First-principles data

Br2 I4 K2 Th1 (space group C2/m) by r2SCAN+rVV10 -> electron m* (∥ b) 9.4 m_e, electron effective mass at 16° from c* 11 m_e, electron effective mass me* at 16° from a 22 m_e
H1 La1 Te1 (space group P-6m2) by r²SCAN -> in-plane (ab) electron effective mass 0.29 m_e, electron mass parallel to the c-axis 0.71 m_e
RbF·2H2O (space group Pmc21) by r2SCAN+rVV10 -> electron mass parallel to the c-axis 0.53 m_e, electron effective mass along the a axis 0.54 m_e, electron m* (∥ b) 0.55 m_e
LiTaO3 (lithium metatantalate) (space group Cmcm) by r²SCAN -> electron m* (∥ b) 0.36 m_e, electron mass parallel to the c-axis 0.41 m_e, electron effective mass along the a axis 8.6 m_e